Calculated properties

We ran PBEsol on a (001) film of SnGeO4 (about 8 Å thick ({101} on the underlying tetragonal axes), with Se for the outermost O) and found that its mean nearest-neighbour distance is 2.027 Å, its thickness d from the bottommost to the topmost atom is 8.232 Å and its nearest-neighbor distance between a substituted site and the rest of the film is 2.379 Å. We ran PBEsol on the (001) surface of Li2AgSn2 (I41/amd) (14.9 Å film) and found that its mean nearest-neighbour distance is 2.720 Å, its slab thickness between the outermost nuclei is 13.05 Å and its minimum interatomic distance is 2.670 Å. We ran PBE on a MoGeSi(0 1 0) slab (P21/m) (6.8 Å film) and found that its mean nearest-neighbour distance is 2.515 Å, its slab thickness between the outermost nuclei is 5.511 Å and its minimum interatomic distance is 2.433 Å. When an Al2GaP3(1 0 0) slab (I-4m2) (7.7 Å film) is calculated with PBEsol, the mean nearest-neighbour distance is 2.334 Å, the slab thickness between the outermost nuclei is 6.246 Å and the minimum interatomic distance is 2.320 Å. We ran r²SCAN on an ordered Ga0.4Al0.6As(11-20) slab (Cm) (6.0 Å film) and found that its mean nearest-neighbour distance is 2.437 Å, its slab thickness between the outermost nuclei is 4.474 Å and its minimum interatomic distance is 2.417 Å. We ran PBEsol on an InScYN3(11-20) slab (P3m1) (8.3 Å film) and found that its mean nearest-neighbour distance is 2.178 Å, its slab thickness between the outermost nuclei is 6.790 Å and its minimum interatomic distance is 2.043 Å. We ran PBEsol on the (110) surface of V (Im-3m) (4.2 Å film) and found that its mean nearest-neighbour distance is 2.375 Å, its slab thickness between the outermost nuclei is 1.859 Å and its minimum interatomic distance is 2.375 Å. We ran PBE on a Sc4YN5(1 0 0) slab (C2/m) (14.1 Å film) and found that its mean nearest-neighbour distance is 2.156 Å, its slab thickness between the outermost nuclei is 12.61 Å and its minimum interatomic distance is 2.017 Å. We ran PBEsol on an Al2CuIr(1 1 0) slab (P4/mmm) (4.2 Å film) and found that its mean nearest-neighbour distance is 2.547 Å, its slab thickness between the outermost nuclei is 2.151 Å and its minimum interatomic distance is 2.540 Å. When a (100)-oriented film of ordered Ga0.25Al0.75 (about 13 Å thick ({211} on the underlying cubic axes), with In for the outermost Ga) is calculated with PBE, the mean nearest-neighbour distance is 2.838 Å, the thickness d from the bottommost to the topmost atom is 13.10 Å and the nearest-neighbor distance between a substituted site and the rest of the film is 3.040 Å. When a sheet of BiInSe3 (R3m) (2 layers) is calculated with PBE+D3(BJ), the mean nearest-neighbour distance is 2.799 Å, the thickness d from the bottommost to the topmost atom is 16.05 Å and the average interlayer spacing is 9.361 Å. When a B3 aluminum arsenide(1 1 0) slab (6.1 Å film) is calculated with r²SCAN, the mean nearest-neighbour distance is 2.436 Å, the slab thickness between the outermost nuclei is 4.435 Å and the minimum interatomic distance is 2.419 Å.